DFT results

| formula | space group | case | method | remark | result | measured |
|---|---|---|---|---|---|---|
| Mn2Fe4Pt3Ni3 | P4mm | - | DFT-r2SCAN | - | formation energy -0.26 eV atom⁻¹ | - |
| Ag2 Ga1 Ge1 Sr1 | No. 107 | Cu replacing Ag, sublattice concentration 1/10 | PET-OMat-S (machine-learned potential) | - | ΔE_sub 0.09 eV | - |
| Co3 Cr1 (0001) surface | No. 194 | 3.9 Å thick | DFT-r2SCAN | doubtful | net spin moment 0.35 Bohr magnetons per atom | - |
| In5 Sc4 Ti1 (110) surface | No. 123 | 6.6 Å thick | DFT (LDA) | - | work function 3.65 eV | - |
| BaAl2S4 | I422 | (100) surface, 7.7 Å film | BEEF-vdW | doubtful: it includes the strain energy of another functional's geometry | surface energy σ 0.28 J m⁻² | - |
| S1 Sb2 Te2 | No. 166 | - | rVV10 | - | lowest optical-branch frequency at the BZ center (negative for an imaginary mode) 40.49 cm^-1 | - |
| Ir12 Sc1 V3 | No. 229 | - | DFT-PBEsol | - | average volume per atom 13.9 Å³ per atom | - |
| Au1 Ga1 Ti1 Zn1 | No. 2 | - | DFT-r2SCAN | - | calculated band gap Eg 0.00 eV | - |
| In2GaTe3 | I4/mmm | (100) surface, 6.4 Å film | DFT-PBEsol | - | density of states within about 0.2 eV of the Fermi energy 0.364 states/eV per atom | - |
| Cd1 P1 Pt5 | No. 123 | - | rVV10 | - | density of states within about 0.4 eV of the Fermi energy 0.485 states/eV per atom | - |
| Bi1 La1 Y1 (100) surface | No. 129 | 6.9 Å thick | DFT-r2SCAN | - | calculated band gap Eg 0.00 eV | - |
| In4La2PtLi | Pm | - | DFT-HSE06 | - | calculated band gap Eg 0.00 eV | - |
| germanium disulfide | No. 43 | Sn replacing S (site 1 of 3), sublattice concentration 1/24 | DFT-HSE06 | - | calculated largest Eg near the Fermi energy 2.716 eV; calculated energy gap between occupied and unoccupied states 2.716 eV | undoped GeS2 (phase not stated): band gap = 3.4 eV |
| TaBSe | R-3m | - | HSEsol | - | calculated band gap Eg 0.00 eV | - |
| Ag6 Al6 La1 | No. 12 | neutral Ag vacancy (site 2 of 3), 26-atom supercell, referenced to the pure elements | PET-OMAD-S (machine-learned potential) | - | formation energy 1.09 eV | - |
| K4 Sb2 Zn1 (11-20) surface | No. 166 | 14.8 Å thick | HSE12 | - | calculated smallest valence-to-conduction band gap at the same k-point 1.189 eV | - |
| Ag2Ga2Se3Po | C2 | As substituting for Se (site 1 of 2), 1 in 12 | DD-RSH-CAM | - | calculated energy gap between occupied and unoccupied states 0.000 eV; maximum atom-resolved spin moment 0.252 μ_B | - |
| Co1 Fe1 Ni4 | No. 156 | - | PET-OMat-S (machine-learned potential) | - | single-crystal elastic constant C44 59.02 GPa; Poisson's ratio (Voigt–Reuss–Hill average) 0.313 | - |
| Ca1 Co4 In6 (100) surface | No. 121 | 9.9 Å thick | SevenNet-l3i5 (machine-learned potential) | - | surface energy σ 0.93 J m⁻² | - |
| C14 NbMn2 | - | neutral Mn vacancy (site 1 of 2), supercell of 36 atoms, under niobium-rich conditions | PET-OMat-S (machine-learned potential) | - | formation energy 2.09 eV | - |
| Ge1 In2 Te1 | No. 122 | - | DFT-HSE06 | - | cell parameter a 6.397 Å; unit-cell edge length c 12.83 Å; crystal density 5.440 g/cm³; mean distance to the closest neighbouring atom 2.702 Å; min. internuclear distance 2.623 Å | - |
| Pd6 Si1 Sn2 (10-10) surface | No. 189 | 12.0 Å thick | DFT-PBEsol | - | work function 4.68 eV | - |
| La2Bi2O4I3Br | I4mm | - | r²SCAN+D3(BJ) | - | calculated band gap Eg 2.16 eV | - |
| Os3 Pd4 | No. 12 | - | DFT-HSE06 | - | calculated band gap Eg 0.00 eV | - |